(benzene)(1,3-cyclohexadiene)ruthenium adsorbed on amorphous Si2N2O with 1.7 NH2, 3.4 OH and 3.4 NH per nm² (coverage 0.85 per nm², intact) was studied in r2SCAN+rVV10 (remark: one small patch, and a learned potential made the glass; the surface is metastable, as it has a lower form), where its minimum non-bonding separation of adsorbate C from surface H equals 2.17 Å, its largest Δr(Ru–C) upon adsorption equals -0.045 Å and its largest-magnitude change in C-C bond length on adsorption (signed) equals 0.014 Å.
BMe3 adsorbed on α-cristobalite SiO2(101) with 2.4 OSiMe3 and 2.4 OH per nm² (coverage 0.61 × 10¹⁴ cm⁻², molecular state) was studied in r2SCAN+rVV10 (remark: one of several forms of this termination), where its minimum non-bonding separation of adsorbate C from surface H equals 2.73 Å.
Within r2SCAN+rVV10, CF₃COOH on H-terminated diamond(100)-(2×1), one H per dimer atom (coverage 0.99 × 10¹⁴ cm⁻², molecular state) is found to have a minimum non-bonding separation of adsorbate C from surface H of 2.52 Å, a largest Δr(C–F) upon adsorption of 0.005 Å, a largest Δr(C–O) upon adsorption of -0.004 Å and a largest Δr(O–H) upon adsorption of 0.002 Å.
Within r2SCAN+rVV10, pyrrole adsorbed on Si(100)-(2×1), with one H on each dimer atom (coverage 0.85 per nm², intact) is found to have a minimum non-bonding separation of adsorbate C from surface H of 2.65 Å.
Within r2SCAN+rVV10, amorphous Al₂O₃ bearing 7.2 OH per nm², with adsorbed CH₄ (coverage 0.90 × 10¹⁴ cm⁻², molecular state) (remark: one small patch, and a learned potential made the glass; the surface is metastable, as it has a lower form) is found to have a minimum non-bonding separation of adsorbate C from surface H of 2.67 Å and a largest Δr(C–H) upon adsorption of 0.003 Å.
Within r2SCAN+rVV10, 3-hexyne adsorbed on β-Si3N4(0001) with 6.0 NH2 and 6.0 NH per nm² (coverage 0.67 × 10¹⁴ cm⁻², molecular state) is found to have a minimum non-bonding separation of adsorbate C from surface H of 2.40 Å.
Within r2SCAN+rVV10, SiMe3(NEt2) adsorbed on 4H-SiC(0001), with one OH on each top Si atom (coverage 1.02 × 10¹⁴ cm⁻², molecular state) (remark: an idealized termination) is found to have a minimum non-bonding separation of adsorbate C from surface H of 2.54 Å.